Calculated properties

[r²SCAN+D3(BJ)-ATM] PtPdAg14 (space group Amm2), neutral Pt-on-Ag antisite (site 2 of 7), 32-atom cell: electronic DOS in a window of about ±0.4 eV centered on the Fermi energy = 0.293 states/eV per atom
[LDA] Y4PdAg2Ga (space group R-3m), In substituting for Ga, 1 in 4 (remark: doubtful: it includes the strain energy of another functional's geometry): substitution energy E_sub = 0.21 eV
[HSE06+D3] LaH2Cl (space group R-3m): a = 3.985 angstrom, lattice constant c = 30.32 angstrom, mass density = 4.216 g cm⁻³, nearest-neighbor distance averaged over all atoms = 2.472 angstrom, average layer-to-layer distance = 10.11 angstrom
[r2SCAN] Hf3TiC2N2 (space group C2/m), neutral Hf vacancy (site 4 of 4), 48-atom cell, from the pure elements: defect formation enthalpy ΔHf = 1.85 eV